DFT results

With transition-state theory with Eckart tunneling on r²SCAN-D4//ωB97X-D3(BJ), we obtain for the formation of RhH(SiH3)Cl(CO)2 from RhCl(CO)2 and SiH4 by gas-phase oxidative addition (remark: the same calculation in ωB97M-V missed its lab check on rates; in ωB97M-V at 300 °C it's limited by collisions, so only an upper bound; a lower saddle may exist; overstated, as the saddle lies below the reactants; may be far slower at low pressure) a log10 rate constant (cm3 molecule-1 s-1, 100 °C, high-P limit) of -9.4, a log10 rate constant (cm3 molecule-1 s-1, 200 °C, high-P limit) of -9.3, a log10 rate constant (cm3 molecule-1 s-1, 300 °C, high-P limit) of -9.3 and a log10 rate constant (cm3 molecule-1 s-1, 400 °C, high-P limit) of -9.3.

With transition-state theory with Eckart tunneling on r²SCAN-D4//ωB97X-D3(BJ), we obtain for the gas-phase reaction Si(CH3)2(N(CH3)2)2 + Si(OCH3)(OSiH3)3 → Si(CH3)2(N(CH3)2)(OSi(OSiH3)3) + N(CH3)3 (second reactant: a molecular model of a methoxy group; surface modeled: silica) (remark: not checked against measurements) a log10 rate constant (cm3 molecule-1 s-1, 100 °C, high-P limit) of -52.9, a log10 rate constant (cm3 molecule-1 s-1, 200 °C, high-P limit) of -45.5, a log10 rate constant (cm3 molecule-1 s-1, 300 °C, high-P limit) of -40.7 and a log10 rate constant (cm3 molecule-1 s-1, 400 °C, high-P limit) of -37.2.

With transition-state theory with Eckart tunneling on ωB97M-V//ωB97X-D3(BJ), we obtain for the gas-phase reaction MoCl5 + SiF(OSiH3)3 → MoCl4F + SiCl(OSiH3)3 (second reactant: a molecular model of a fluoride; surface modeled: silica) (remark: not checked against measurements) a log10 rate constant (cm3 molecule-1 s-1, 100 °C, high-P limit) of -27.7, a log10 rate constant (cm3 molecule-1 s-1, 200 °C, high-P limit) of -25.4, a log10 rate constant (cm3 molecule-1 s-1, 300 °C, high-P limit) of -23.8 and a log10 rate constant (cm3 molecule-1 s-1, 400 °C, high-P limit) of -22.7.

Calculations on the gas-phase ligand exchange Cu(iPr-amd) + Al(CH3)3 → Cu(CH3) + Al(iPr-amd)(CH3)2 (iPr-amd: N,N'-diisopropylacetamidinate) with transition-state theory with Eckart tunneling on PW6B95-D3(BJ)//ωB97X-D3(BJ) (remark: not checked against measurements; in ωB97M-V at 300 °C it's limited by collisions, so only an upper bound; overstated, as the saddle lies below the reactants) yield a log10 rate constant (cm3 molecule-1 s-1, 100 °C, high-P limit) of -9.5, a log10 rate constant (cm3 molecule-1 s-1, 200 °C, high-P limit) of -9.5, a log10 rate constant (cm3 molecule-1 s-1, 300 °C, high-P limit) of -9.4 and a log10 rate constant (cm3 molecule-1 s-1, 400 °C, high-P limit) of -9.4.

With transition-state theory with Eckart tunneling on PW6B95-D3(BJ)//ωB97X-D3(BJ), we obtain for the gas-phase reaction HfCp2Cl2 + SiF(OH)(OSiH3)2 → Hf(OSiF(OSiH3)2)CpCl2 + CpH (second reactant: a molecular model of a silanol beside a fluoride; surface modeled: silica) (remark: not checked against measurements) a log10 rate constant (cm3 molecule-1 s-1, 100 °C, high-P limit) of -23.8, a log10 rate constant (cm3 molecule-1 s-1, 200 °C, high-P limit) of -22.6, a log10 rate constant (cm3 molecule-1 s-1, 300 °C, high-P limit) of -21.7 and a log10 rate constant (cm3 molecule-1 s-1, 400 °C, high-P limit) of -21.1.

With transition-state theory with Eckart tunneling on CCSD(T)//ωB97X-D3(BJ), we obtain for the protonolysis reaction TaCl5 + HN(CH3)2 → Ta(N(CH3)2)Cl4 + HCl in the gas phase (remark: the same calculation in ωB97M-V missed its lab check on rates; the pair may be trapped as a complex; its basis overbinds saddles with such heavy atoms, so the barrier is probably too low) a log10 rate constant (cm3 molecule-1 s-1, 100 °C, high-P limit) of -18.4, a log10 rate constant (cm3 molecule-1 s-1, 200 °C, high-P limit) of -17.5, a log10 rate constant (cm3 molecule-1 s-1, 300 °C, high-P limit) of -16.9 and a log10 rate constant (cm3 molecule-1 s-1, 400 °C, high-P limit) of -16.4.

Calculations on the gas-phase protolysis WF6 + N2H4 → W(NH2NH)F5 + HF with transition-state theory with Eckart tunneling on CCSD(T)//ωB97X-D3(BJ) (remark: the same calculation in ωB97M-V missed its lab check on rates; its basis overbinds saddles with such heavy atoms, so the barrier is probably too low) yield a log10 rate constant (cm3 molecule-1 s-1, 100 °C, high-P limit) of -23.9, a log10 rate constant (cm3 molecule-1 s-1, 200 °C, high-P limit) of -21.8, a log10 rate constant (cm3 molecule-1 s-1, 300 °C, high-P limit) of -20.4 and a log10 rate constant (cm3 molecule-1 s-1, 400 °C, high-P limit) of -19.3.

With transition-state theory with Eckart tunneling on PBE0-D3(BJ)//ωB97X-D3(BJ), we obtain for the gas-phase reaction HfCl4 + Si(OH)(OSiH3)3 → Hf(OH)Cl3 + SiCl(OSiH3)3 (second reactant: a molecular model of a lone silanol; surface modeled: silica) (remark: not checked against measurements; another of the model's groups binds in the highest saddle, which may lie too low; overstated, as the saddle lies below the reactants) a log10 rate constant (cm3 molecule-1 s-1, 100 °C, high-P limit) of -20.1, a log10 rate constant (cm3 molecule-1 s-1, 200 °C, high-P limit) of -19.5, a log10 rate constant (cm3 molecule-1 s-1, 300 °C, high-P limit) of -19.0 and a log10 rate constant (cm3 molecule-1 s-1, 400 °C, high-P limit) of -18.7.

With transition-state theory with Eckart tunneling on PW6B95-D3(BJ)//ωB97X-D3(BJ), we obtain for the gas-phase reaction TiCl4 + HI → TiCl3I + HCl (remark: the same calculation in ωB97M-V missed its lab check on rates) a log10 rate constant (cm3 molecule-1 s-1, 100 °C, high-P limit) of -21.1, a log10 rate constant (cm3 molecule-1 s-1, 200 °C, high-P limit) of -19.2, a log10 rate constant (cm3 molecule-1 s-1, 300 °C, high-P limit) of -18.0 and a log10 rate constant (cm3 molecule-1 s-1, 400 °C, high-P limit) of -17.0.

Calculations on the bimolecular gas-phase exchange SiH2Cl2 + Al(CH3)3 → SiHCl2CH3 + AlH(CH3)2 with transition-state theory with Eckart tunneling on PBE0-D3(BJ)//ωB97X-D3(BJ) (remark: not checked against measurements) yield a log10 rate constant (cm3 molecule-1 s-1, 100 °C, high-P limit) of -22.6, a log10 rate constant (cm3 molecule-1 s-1, 200 °C, high-P limit) of -21.0, a log10 rate constant (cm3 molecule-1 s-1, 300 °C, high-P limit) of -20.0 and a log10 rate constant (cm3 molecule-1 s-1, 400 °C, high-P limit) of -19.2.

Calculations on the gas-phase reaction HfI4 + HOSiH2OSiH2OH → Hf(OSiH2OSiH2OH)I3 + HI (path: proton relay through the neighboring OH; second reactant: a molecular model of a pair of neighbouring silanols; surface modeled: silica) with transition-state theory with Eckart tunneling on r²SCAN-D4//ωB97X-D3(BJ) (remark: not checked against measurements; the direct proton transfer may be lower; overstated, as the saddle lies below the reactants) yield a log10 rate constant (cm3 molecule-1 s-1, 100 °C, high-P limit) of -13.6, a log10 rate constant (cm3 molecule-1 s-1, 200 °C, high-P limit) of -14.1, a log10 rate constant (cm3 molecule-1 s-1, 300 °C, high-P limit) of -14.5 and a log10 rate constant (cm3 molecule-1 s-1, 400 °C, high-P limit) of -14.7.

Calculations on the gas-phase reaction of Ni(dmap)2 with atomic hydrogen to give Ni(CH3N(CH3)CH2CH(CH2)O)(dmap) and H2 (dmap: 1-dimethylamino-2-propoxide) with transition-state theory with Eckart tunneling on ωB97M-V//ωB97X-D3(BJ) (remark: not checked against measurements; spin-contaminated) yield a log10 rate constant (cm3 molecule-1 s-1, 100 °C, high-P limit) of -15.9, a log10 rate constant (cm3 molecule-1 s-1, 200 °C, high-P limit) of -14.8, a log10 rate constant (cm3 molecule-1 s-1, 300 °C, high-P limit) of -14.0 and a log10 rate constant (cm3 molecule-1 s-1, 400 °C, high-P limit) of -13.5.

Calculations on gas-phase abstraction from Al(C2H5)3 by OH to form Al(CH3CH)(C2H5)2 and H2O with transition-state theory with Eckart tunneling on ωB97M-V//ωB97X-D3(BJ) (remark: in ωB97M-V at 300 °C it's limited by collisions, so only an upper bound; overstated, as the saddle lies below the reactants; the pair may be trapped as a complex) yield a log10 rate constant (cm3 molecule-1 s-1, 100 °C, high-P limit) of -9.2, a log10 rate constant (cm3 molecule-1 s-1, 200 °C, high-P limit) of -9.2, a log10 rate constant (cm3 molecule-1 s-1, 300 °C, high-P limit) of -9.1 and a log10 rate constant (cm3 molecule-1 s-1, 400 °C, high-P limit) of -9.1.

Calculations on the gas-phase reaction Si(OCH3)3(CH2CH2CH3) + Si(O)(OSiH3)3 → Si(OCH3)3(CH2CH2CH2) + Si(OH)(OSiH3)3 (second reactant: a molecular model of a non-bridging oxygen, which is an Si-O radical; surface modeled: silica) with transition-state theory with Eckart tunneling on PBE0-D3(BJ)//ωB97X-D3(BJ) (remark: not checked against measurements; overstated, as the saddle lies below the reactants) yield a log10 rate constant (cm3 molecule-1 s-1, 100 °C, high-P limit) of -12.8, a log10 rate constant (cm3 molecule-1 s-1, 200 °C, high-P limit) of -13.8, a log10 rate constant (cm3 molecule-1 s-1, 300 °C, high-P limit) of -14.5 and a log10 rate constant (cm3 molecule-1 s-1, 400 °C, high-P limit) of -14.9.

With transition-state theory with Eckart tunneling on PBE0-D3(BJ)//ωB97X-D3(BJ), we obtain for the formation of RhH(OH)Cl(PF3) from RhCl(PF3) and H2O by gas-phase oxidative addition (remark: the same calculation in ωB97M-V missed its lab check on rates; needs a change of spin, so may be far slower; may be far slower at low pressure) a log10(k∞/cm³ molecule⁻¹ s⁻¹) at 100 °C on the singlet surface of -17.3, a log10(k∞/cm³ molecule⁻¹ s⁻¹) at 200 °C on the singlet surface of -16.6, a log10(k∞/cm³ molecule⁻¹ s⁻¹) at 300 °C on the singlet surface of -16.0 and a log10(k∞/cm³ molecule⁻¹ s⁻¹) at 400 °C on the singlet surface of -15.6.

With transition-state theory with Eckart tunneling on r²SCAN-D4//ωB97X-D3(BJ), we obtain for the gas-phase silylation Rh(EtCp)(chd) + SiH4 → Rh(SiH3)(chd) + EtCpH (EtCpH: 1-ethylcyclopentadiene, chd: 1,3-cyclohexadiene) (remark: not checked against measurements; part of the path wasn't followed, so the barrier may be higher) a log10 rate constant (cm3 molecule-1 s-1, 100 °C, high-P limit) of -33.2, a log10 rate constant (cm3 molecule-1 s-1, 200 °C, high-P limit) of -27.4, a log10 rate constant (cm3 molecule-1 s-1, 300 °C, high-P limit) of -23.9 and a log10 rate constant (cm3 molecule-1 s-1, 400 °C, high-P limit) of -21.9.

With transition-state theory with Eckart tunneling on ωB97M-V//ωB97X-D3(BJ), we obtain for the bimolecular gas-phase exchange RuCl2(CO)3 + Si2H6 → RuHCl(CO)3 + SiH3SiH2Cl (remark: not checked against measurements; overstated, as the saddle lies below the reactants) a log10 rate constant (cm3 molecule-1 s-1, 100 °C, high-P limit) of -9.5, a log10 rate constant (cm3 molecule-1 s-1, 200 °C, high-P limit) of -9.6, a log10 rate constant (cm3 molecule-1 s-1, 300 °C, high-P limit) of -10.1 and a log10 rate constant (cm3 molecule-1 s-1, 400 °C, high-P limit) of -10.8.

With transition-state theory with Eckart tunneling on CCSD(T)//ωB97X-D3(BJ) (ωB97X-V for some structures), we obtain for the gas-phase reaction MoOF4 + cyclo[NHSiH2NHSiH2] → MoO(cyclo[NSiH2NHSiH2])F3 + HF (second reactant: a molecular model of a silazane ring of two Si; surface modeled: silicon nitride) (remark: not checked against measurements; a structure keeps a stray imaginary mode; its basis overbinds saddles with such heavy atoms, so the barrier is probably too low) a log10 rate constant (cm3 molecule-1 s-1, 100 °C, high-P limit) of -15.9, a log10 rate constant (cm3 molecule-1 s-1, 200 °C, high-P limit) of -15.7, a log10 rate constant (cm3 molecule-1 s-1, 300 °C, high-P limit) of -15.5 and a log10 rate constant (cm3 molecule-1 s-1, 400 °C, high-P limit) of -15.4.

With transition-state theory with Eckart tunneling on CCSD(T)//ωB97X-D3(BJ), we obtain for the insertion channel of the gas-phase SiCl2 + SiH3N(CH3)2 reaction leading to CH3N(CH3)SiH2SiHCl2 (remark: the same calculation in ωB97M-V missed its lab check on rates; may be far slower at low pressure) a log10 rate constant (cm3 molecule-1 s-1, 100 °C, high-P limit) of -20.3, a log10 rate constant (cm3 molecule-1 s-1, 200 °C, high-P limit) of -19.3, a log10 rate constant (cm3 molecule-1 s-1, 300 °C, high-P limit) of -18.6 and a log10 rate constant (cm3 molecule-1 s-1, 400 °C, high-P limit) of -18.0.

Calculations on the formation of CoH(OH)(CO)3 from Co(CO)3 and H2O by gas-phase oxidative addition with transition-state theory with Eckart tunneling on CCSD(T)//ωB97X-D3(BJ) (remark: the same calculation in ωB97M-V missed its lab check on rates; a large T1 diagnostic; may be far slower at low pressure; its basis overbinds saddles with such heavy atoms, so the barrier is probably too low) yield a log10 rate constant (cm3 molecule-1 s-1, 100 °C, high-P limit) of -22.2, a log10 rate constant (cm3 molecule-1 s-1, 200 °C, high-P limit) of -20.1, a log10 rate constant (cm3 molecule-1 s-1, 300 °C, high-P limit) of -18.7 and a log10 rate constant (cm3 molecule-1 s-1, 400 °C, high-P limit) of -17.7.

Calculations on the gas-phase oxidative addition WCp2 + H2 → WH2Cp2 with transition-state theory with Eckart tunneling on r²SCAN-D4//ωB97X-D3(BJ) (remark: the same calculation in ωB97M-V missed its lab check on rates; spin-contaminated; needs a change of spin, so may be far slower; may be far slower at low pressure; strong spin-orbit coupling is left out) yield a log10(k∞/cm³ molecule⁻¹ s⁻¹) at 100 °C on the singlet surface of -17.5, a log10(k∞/cm³ molecule⁻¹ s⁻¹) at 200 °C on the singlet surface of -16.2, a log10(k∞/cm³ molecule⁻¹ s⁻¹) at 300 °C on the singlet surface of -15.3 and a log10(k∞/cm³ molecule⁻¹ s⁻¹) at 400 °C on the singlet surface of -14.6.

Calculations on the gas-phase addition pathway from MoO2Cl2 + NH3 to MoO(NH2)(OH)Cl2 with transition-state theory with Eckart tunneling on PW6B95-D3(BJ)//ωB97X-D3(BJ) (remark: not checked against measurements; may be far slower at low pressure) yield a log10 rate constant (cm3 molecule-1 s-1, 100 °C, high-P limit) of -27.4, a log10 rate constant (cm3 molecule-1 s-1, 200 °C, high-P limit) of -24.5, a log10 rate constant (cm3 molecule-1 s-1, 300 °C, high-P limit) of -22.6 and a log10 rate constant (cm3 molecule-1 s-1, 400 °C, high-P limit) of -21.2.

With transition-state theory with Eckart tunneling on r²SCAN-D4//ωB97X-D3(BJ), we obtain for the gas-phase protolysis Zn(C2H5)2 + N2H4 → Zn(NH2NH)(C2H5) + C2H6 (remark: the same calculation in ωB97M-V missed its lab check on rates) a log10 rate constant (cm3 molecule-1 s-1, 100 °C, high-P limit) of -24.8, a log10 rate constant (cm3 molecule-1 s-1, 200 °C, high-P limit) of -22.8, a log10 rate constant (cm3 molecule-1 s-1, 300 °C, high-P limit) of -21.3 and a log10 rate constant (cm3 molecule-1 s-1, 400 °C, high-P limit) of -20.3.

Calculations on the gas-phase silylation Mo(CH2CHCH2)Cp(CO)2 + Si2H6 → Mo(SiH3)Cp(CO)2 + SiH3CH2CHCH2 with transition-state theory with Eckart tunneling on r²SCAN-D4//ωB97X-D3(BJ) (remark: not checked against measurements) yield a log10 rate constant (cm3 molecule-1 s-1, 100 °C, high-P limit) of -41.9, a log10 rate constant (cm3 molecule-1 s-1, 200 °C, high-P limit) of -36.3, a log10 rate constant (cm3 molecule-1 s-1, 300 °C, high-P limit) of -32.6 and a log10 rate constant (cm3 molecule-1 s-1, 400 °C, high-P limit) of -30.0.